Computed values

evGW0@r2SCAN predicts that Hf$_\text{Sr}$ in double perovskite strontium aluminum tantalate (substituted fraction x = 1/8) has a calculated widest gap in the density of states around E$_{F}$ of 3.202 eV and a calculated energy gap between occupied and unoccupied states of 2.454 eV.

SevenNet-0+D3(BJ) (machine-learned potential) predicts that orthorhombic barium metagermanate has a heat of formation of -2.41 eV atom⁻¹.

TPSS gives hexagonal CsS (P$\bar{6}$2m) an effective mass of electrons of 0.62 m_0.

r2SCAN+D3(BJ) predicts that an atomically thin sheet of trigonal dialuminum triselenide (P3m1) (3-layer slab) has a calculated E$_{gap}$ of 0.00 eV. Experiment gives bulk Al2Se3 (α) a band gap of 3.1 eV.

GGA-PBEsol predicts that cubic ScHfRhCo (F$\bar{4}$3m) has a net magnetization of 0.13 μ_B/atom.

r²SCAN predicts that tetragonal Lu$_{2}$Sc$_{2}$Cu$_{4}$O$_{4}$Se$_{3}$S (I4mm) has a heat of formation of -2.10 eV atom⁻¹.

r²SCAN predicts that tetragonal Ti$_{3}$Zn$_{2}$Ga(110) surface (P4/mmm) (d$_{slab}$ = 4.0 Å) has an E$_{vac}$ − E$_{F}$ of 3.81 eV.

GGA-PBEsol predicts that an atomically thin sheet of AgP$_{2}$VS$_{6}$ (remark: not the ground state) has a unit-cell parameter a of 5.725 angstrom, a unit-cell edge length b of 10.64 angstrom and a vertical height h between the lowest and highest atoms of 3.674 angstrom.

r²SCAN gives neutral Te$_\text{Ca}$ in trigonal CaY$_{2}$Te$_{3}$ (P$\bar{3}$m1) (cell size N$_{atoms}$ = 24) a density of states within about 0.4 eV of the Fermi energy of 0.364 states/eV per atom.

HSEsol gives neutral V$_\text{Cu}$ (site 1 of 3) in orthorhombic PtPd$_{4}$Cu$_{3}$ (Pmma) (cell size N$_{atoms}$ = 32) a density of states within about 0.4 eV of the Fermi energy of 0.510 states/eV per atom.

PET-MAD-S 1.6 (machine-learned potential) gives a neutral Al vacancy (next to 2 As and 2 Sb) in Ga3Al3As2Sb4 (Pmm2) (24-atom cell, from the pure elements) an E$_{form}$ of 2.94 eV.

HSE12+SOC gives tetragonal BaZn$_{2}$AlSn(100) surface (I4mm) (d$_{slab}$ = 11.5 Å) (remark: doubtful: it includes the strain energy of another functional's geometry) a surface energy of 0.76 J/m².

GGA-PBEsol gives an atomically thin sheet of VTe$_{4}$ (remark: doubtful: the moment doesn't fit the electron count, so bands are partly filled on this k-mesh) a largest local spin magnetic moment μ$_{spin}$ of 1.235 Bohr magnetons.

GGA-PBEsol gives In3AlN2As2 (Pm) a calculated E$_{gap}$ of 0.00 eV.

HSE predicts that C$_\text{N}$ (site 4 of 7) in rhombohedral ScGa$_{3}$Al$_{3}$N$_{7}$ (R3m) (C doping level: 14.3%) has a calculated energy gap between occupied and unoccupied states of 0.000 eV.

GGA-PBEsol gives neutral V$_\text{P}$ (site 2 of 2) in hexagonal Ta$_{5}$As$_{2}$P$_{3}$ (P$\bar{6}$m2) (cell size N$_{atoms}$ = 30) a density of states within about 0.4 eV of the Fermi energy of 0.306 states/eV per atom.

r²SCAN predicts that the (11-20) surface of CrIr (P-6m2) (12.0 Å film) (remark: doubtful: the cells may be in different spin or electronic states, so their differences needn't come from the stated change) has a density of states within about 0.2 eV of the Fermi energy of 0.977 states/eV per atom.

HSEsol predicts that Ag2ZnSiS4 (Pc) has a calculated widest gap in the density of states around E$_{F}$ of 2.800 eV and a calculated energy gap between occupied and unoccupied states of 2.800 eV. In the lab, it shows an optical gap of 3.28 eV.

HSE predicts that tetragonal Pt$_{4}$Cu$_{5}$(001) surface (I4/mmm) (d$_{slab}$ = 3.8 Å) has a density of states within about 0.2 eV of the Fermi energy of 0.514 states/eV per atom.

r²SCAN predicts that orthorhombic Ca$_{6}$HfSe$_{5}$S$_{3}$ (Fmm2) has a harmonic mean of the directional hole effective masses of 0.573 m_0, a shear modulus (VRH average) of 33.43 GPa, an isotropic Young's modulus in the Voigt–Reuss–Hill (VRH) scheme of 81.78 GPa, a Ca$_{6}$HfS$_{8}$–Ca$_{6}$HfSe$_{8}$ mixing energy (Fm$\bar{3}$m endmembers as reference) of 9.410 meV atom⁻¹, a Hill-averaged Poisson ratio of 0.223 and a longitudinal wave velocity of the polycrystalline aggregate of 4.934 km/s.

GGA-PBEsol gives rhombohedral NiGeO$_{3}$(0001) surface (R$\bar{3}$) (d$_{slab}$ = 13.6 Å) a largest local spin magnetic moment μ$_{spin}$ of 1.572 Bohr magnetons.

PBEsol+D3 predicts that orthorhombic BaMgSi(010) surface (Pnma) (d$_{slab}$ = 9.5 Å) has a conduction band minimum below the vacuum level of 2.22 eV.

MACE-MPA-0+D3(BJ) (machine-learned potential) gives tetragonal Ca$_{3}$ZnTa$_{4}$N$_{4}$O$_{8}$ (P$\bar{4}$2m) a volume per atom of 12.2 Å3/atom.

HSE gives tetragonal SbVO$_{4}$ (I4$_{1}$/a) a heat of formation of -1.82 eV atom⁻¹.

MS1 gives a neutral Rh vacancy in Rh2NiGa3 (P4/mmm) (24-atom cell, from the pure elements) (remark: doubtful: it includes the strain energy of another functional's geometry) an E$_{form}$ of 1.43 eV.

GGA-PBEsol predicts that monoclinic Ta$_{5}$Ru(100) surface (C2/m) (d$_{slab}$ = 14.5 Å) has a density of states within about 0.2 eV of the Fermi energy of 0.942 states/eV per atom.

r²SCAN predicts that orthorhombic Sc$_{5}$As$_{4}$Se (Immm) has a heat of formation of -1.71 eV atom⁻¹.

HISS gives a film with its surfaces parallel to the (100) planes of YIr$_{2}$P$_{2}$ (~8 Å thick, indexed on the ordered crystal's axes, outermost Ir replaced by Rh) a calculated E$_{gap}$ of 0.00 eV.

SevenNet-0 (machine-learned potential) predicts that Hf5VNb2Co4 (I4/mmm) has a volume per atom of 16.5 Å3/atom.

r2SCAN+rVV10 predicts that tetragonal Ta$_{2}$VO$_{6}$(100) surface (P4$_{2}$/mnm) (d$_{slab}$ = 7.1 Å) (remark: not the ground state) has a largest local spin magnetic moment μ$_{spin}$ of 2.185 Bohr magnetons.

PBEsol+D3 gives rhombohedral germanium monophosphide (R3m) (remark: doubtful: it includes the strain energy of another functional's geometry) a heat of formation of 0.01 eV atom⁻¹. Experiment gives GeP (C2/m) a formation enthalpy of -21 kJ/mol (298.15 K).

r2SCAN+rVV10 gives As substituting for Ge (site 1 of 2) in Mn3Fe3Ge2 (P-6m2) (1 in 6) (remark: doubtful) a total spin moment m$_{s}$ of the cell of 54.93 Bohr magnetons.